{"compound": "Ag3PS4", "space_group": "Pmn2_1", "system": "point defect Cr(Ag) (site 1 of 2), 1/12 substitution", "method": "PET-OMat-S+D3(BJ) (machine-learned potential)", "energy of substitution [eV]": 0.21}
{"compound": "ordered In0.875Ga0.125Te", "space_group": "C2", "system": "point defect Sn(In) (site 5 of 5), 1/14 substitution", "method": "hybrid DFT (HSE06)", "energy of substitution [eV]": 1.10}
{"compound": "CrMo4Ta3", "space_group": "P4/mmm", "system": "point defect Co(Cr), 1/4 substitution", "method": "DFT (PBEsol)", "energy of substitution [eV]": 0.63}
{"compound": "ordered Ga0.4Al0.6", "space_group": "R-3m", "system": "point defect Pb(Al) (next to 6 Al and 6 Ga), 1/21 substitution", "method": "hybrid DFT (HSE06)", "energy of substitution [eV]": 0.94}
{"compound": "Cu3Ge", "space_group": "P6_3/mmc", "system": "point defect Li(Cu), 1/18 substitution", "method": "DFT-LDA", "remark": "doubtful: it includes the strain energy of another functional's geometry", "energy of substitution [eV]": -0.64}
{"compound": "C2N3Ti2W3", "space_group": "P3m1", "system": "point defect F(C) (next to 6 W), 1/8 substitution", "method": "r²SCAN+rVV10", "remark": "doubtful: it includes the strain energy of another functional's geometry", "energy of substitution [eV]": 2.79}
{"compound": "Au3CsS2", "space_group": "P-3m1", "system": "point defect Cl(S), 1/12 substitution", "method": "MACE-MPA-0 (machine-learned potential)", "energy of substitution [eV]": 0.16}
{"compound": "chalcopyrite-type P2SnZn", "system": "point defect Pt(Sn), 1/10 substitution", "method": "SevenNet-0 (machine-learned potential)", "energy of substitution [eV]": -0.02}
{"compound": "GeO4Zr", "space_group": "C2/c", "system": "point defect Mn(Zr), 1/4 substitution", "method": "N12", "remark": "doubtful: it includes the strain energy of another functional's geometry", "energy of substitution [eV]": 7.99}
{"compound": "CuKO", "space_group": "I4/mmm", "system": "point defect Tl(K), 1/12 substitution", "method": "DFT (PBEsol)", "energy of substitution [eV]": 1.51}
{"compound": "Hf2Zn3Ga", "space_group": "Fmmm", "system": "Mg substituting for Zn (site 2 of 2), 1 in 18", "method": "DFT (PBEsol)", "energy of substitution [eV]": 0.96}
{"compound": "In2S2Se2Zn", "space_group": "P1", "system": "point defect As(S) (site 2 of 2), 1/10 substitution", "method": "TM", "remark": "doubtful: it includes the strain energy of another functional's geometry", "energy of substitution [eV]": 2.01}